[DFT (PBEsol)] Ge4SnSiN8 [R3m]: volume = 10.2 Å^3/atom
[MACE-MPA-0 (machine-learned potential)] La2ScAlO6 [P4/mmm], under 4 GPa: volume = 12.0 Å^3/atom
[LAK] Pb2ZrTiO6 [I4mm]: calculated band gap Eg = 2.88 eV
[DFT (r2SCAN)] HfTiO4 [P-42_1m], +1.2% (001) biaxial strain: calculated band gap Eg = 2.74 eV; vs measured: HfTiO4 (orthorhombic, Pbcn): optical gap 3.42 eV (film, as deposited, indirect allowed transition, XPS Hf:Ti 0.48:0.52, optical absorption)
[DFT (PBE)] orthorhombic MnCoSi [Pnma], +3% shear strain between [010] and [100]: avg. NN distance rNN = 2.329 Å, shortest bond length from Mn to its first coordination sphere = 2.480 Å, distance from manganese to the furthest atom in its first coordination sphere = 2.769 Å
[DFT (PBE)] YNdO3 [P3m1], with the lattice vectors of LaNdO3: magnetization M = 0.60 Bohr magnetons per atom
[DFT (PBE)] ReMn2Sn [Fm-3m] (remark: doubtful): calculated band gap Eg = 0.00 eV
[HSE06@PBE] BaSnO3 [Imma], +0.8% uniaxial strain along [001]: calculated band gap Eg = 2.47 eV; vs measured: unstrained BaSnO3 (perovskite, Pm-3m): band gap 3.1 eV
[DFT (PBE)] GeTaCSn [Pmm2]: volume = 20.0 Å^3/atom
[DFT-LDA] LuScAlN3 [Imm2] (remark: doubtful: the gap is so narrow that the bands may be inverted): effective mass of electrons = 0.24 m0
[DFT (PBEsol)] Ti2SiGe [Pmmm], -0.75% (001) biaxial strain: calculated band gap Eg = 0.00 eV
[DFT (PBEsol)] SnZr2SiO8 [P-42m], under 7.5 GPa: a-axis lattice constant = 5.026 Å, c = 4.843 Å, D_calc = 6.208 g/cm^3, avg. NN distance rNN = 1.871 Å, Sn-site bond length averaged over the 4 nearest neighbours = 1.983 Å